Simulation summary

When CaYZn4 [#71] is calculated with rev-vdW-DF2, the D(E) averaged from about 0.2 eV below to about 0.2 eV above E_F is 0.590 states/eV per atom.